crystal	space group	system	method	remark	result
Ti2TaMoNi2	P4mm	-	r²SCAN	-	lowest optical phonon at the zone centre (negative if imaginary) 53.74 cm⁻¹
BaCaAsH	P63mc	on the lattice of BaCaPH	PBEsol	-	elastic constant C33 40.22 GPa; elastic constant C44 22.70 GPa; Poisson's ratio (Hill average) 0.316; longitudinal speed of sound in a polycrystal 3.937 km/s; transverse speed of sound in a polycrystal 2.043 km/s; elastic Debye temperature 231.0 K
BeCd3SeTe3	Amm2	-	PBEsol	-	transverse speed of sound in a polycrystal 1.773 km/s; elastic Debye temperature 191.7 K
Y2Cd3Si2	C2/m	on the lattice of Y2Al3Si2	r²SCAN	-	elastic Debye temperature 361.1 K
mercury(II) telluride	P-3m1	-	LDA (VWN)	-	density of states within about 0.2 eV of the Fermi level 0.117 states/eV per atom
RbKC<sub>2</sub>O<sub>2</sub>	Cmcm	-	DD-r²SCANH	-	theoretical smallest direct gap 5.177 eV
Pd<sub>3</sub>Cd	Pm-3m	-	WC	-	theoretical band gap 0.00 eV
Zr3NO	R-3	+2.25% shear strain between [1-100] and [0001]	r²SCAN	-	density of states within about 0.2 eV of the Fermi level 0.456 states/eV per atom; energy relative to the unstrained cell 2.488 meV/atom; shear stress 2.437 GPa
CoSc<sub>2</sub>O	R-3m	-3% uniaxial strain along [0001]	HSEsol	-	density of states within about 0.2 eV of the Fermi level 0.420 states/eV per atom; mean Fermi velocity 4.914 10⁵ m/s; energy relative to the unstrained cell 8.267 meV/atom; uniaxial stress, positive in tension -6.527 GPa
HgZn4S2Te3	R3m	-1% biaxial strain in the (0001) plane	r²SCAN	-	energy relative to the unstrained cell 1.748 meV/atom; mean in-plane stress, positive in tension -1.029 GPa
Co<sub>4</sub>Pt<sub>5</sub>In	P4/mmm	-	r²SCAN	-	magnetic moment 0.99 μB per atom
KBaGeO<sub>3</sub>F	P-6m2	-	LAK	doubtful	hole mass (harmonic mean over directions) 1.782 m_e